wurtzite AlN [P63mc], Mn on Al's site, charge +2, spin 1, about C3v symmetry, nucleus: Al with 4 N at 1.87 to 1.97 Å, 3.12 Å from the atom with the most spin, mean of 3 alike by PBEsol on HSE06 geometries (remark: the isotropic part lacks core polarization) → isotropic hyperfine parameter a for ²⁷Al 4.54 MHz, axial part b of the aluminum-27 hyperfine interaction (A∥ = A_iso + 2b) 1.18 MHz
corundum (alumina), Ru substitutional on Al, charge -2, spin 1/2, about C1 symmetry, nucleus: Al with 6 O at 1.75 to 2.02 Å, 3.53 Å from the atom with the most spin by PBEsol on HSE06 geometries (remark: this charge is never the stable one; the isotropic part lacks core polarization) → isotropic hyperfine parameter a for ²⁷Al 15.4 MHz, axial part b of the aluminum-27 hyperfine interaction (A∥ = A_iso + 2b) 0.73 MHz